trigonal Na<sub>2</sub>LiRhH<sub>6</sub> in No. 164, under biaxial strain of +1.6% in the (0001) plane / r2SCAN / volume per atom 12 Å3/atom
Ca2AuMg in P4/mmm / BLYP / volume per atom 27 Å3/atom
monoclinic RuGe<sub>2</sub> in No. 12, uniaxially strained by +1% along [100] / PET-MAD-S 1.6 (machine-learned potential) / volume per atom 16 Å3/atom
Mg4HfSiO8 in F-43m / PBEsol / volume per atom 11 Å3/atom